compound  space group  system  theory  remark  result
monoclinic zirconia  -  oxygen–chlorine complex (O_{i}–Cl_{O}), charge -2, spin 1/2, on the O site with 3 Zr at a mean 2.09 Å, about C1 symmetry, nucleus: Zr with 7 O at 2.06 to 2.28 Å, 3.15 Å from the atom with the most spin  hybrid DFT (HSE06)  not checked against measurements  e²qQ/h (⁹¹Zr) -11.4 MHz; EFG asymmetry parameter η 0.50
HZO  Pc, monoclinic  platinum atom occupying a hafnium lattice site, polar orthorhombic phase, Hf and Zr in alternate (001) planes, charge +1, spin 1/2, about C1 symmetry, nucleus: Zr with 7 O at 2.01 to 2.38 Å, 2.38 Å from the atom with the most spin  hybrid DFT (HSE06)  not checked against measurements  e²qQ/h (⁹¹Zr) -47.3 MHz; EFG asymmetry parameter η 0.38
zirconium silicate  I41/amd, tetragonal  vacancy–phosphorus complex (V_{Zr}–P_{Si}), charge 0, spin 1/2, about C1 symmetry, nucleus: Zr with 8 O at 2.12 to 2.28 Å, 4.22 Å from the atom with the most spin  hybrid DFT (HSE06)  this charge is never the stable one  e²qQ/h (⁹¹Zr) 13.3 MHz; EFG asymmetry parameter η 0.87; atomic spin population (Voronoi partitioning) 0.000 electrons